Simulation summary

| crystal | system | method | remark | TS C···H distance (bond cleavage) [angstrom] | absolute value of the transition-state imaginary frequency, frozen slab [cm^-1] | net adsorbate charge at the transition state from Bader analysis [e] | ZPE correction to E_a,fwd [eV] |
|---|---|---|---|---|---|---|---|
| decomposition of surface-bound Rh(CH2CHCH2)(CO)2 to surface-bound Rh(CH2CHCH)(CO)2 and H on Rh(111) with 6.0 coadsorbed NH per nm² | 1.01 nm² cell | rev-vdW-DF2 | the layer rearranges into a higher form than its reference, and a lower one may exist | 1.66 | 566 | -0.41 | -0.14 |
| CH3CHCH* → CH2CHCH* + H* on the Al-terminated NiAl(100) surface | - | rev-vdW-DF2 | - | 1.67 | 1099 | -2.65 | -0.18 |